First-principles data

TiSi2 in Fddd, C54 structure, axes b < a < c, in biaxial tension in (100), equal strains in the plane, free along its normal; r²SCAN (remark: past the first instability in r2SCAN); length of the most stretched Ti–Si bond at 10% biaxial strain: 2.782 Å; length of the most stretched Ti–Si bond at 12% biaxial strain: 2.830 Å; length of the most stretched Ti–Si bond at 14% biaxial strain: 2.876 Å; length of the most stretched Ti–Si bond at 16% biaxial strain: 2.919 Å